Silicon on the selenium site in rhombohedral bismuth triselenide (Wyckoff 6c, CN = 3 (Bi), d$_{avg}$ = 2.85 Å) was studied in r²SCAN+rVV10, where its Bader charge of the Si atom (defect charge +4) equals 1.14 e, its Bader charge of the Si atom (defect charge 0) equals 0.20 e and its Bader charge of the Si atom (defect charge -2) equals -0.16 e.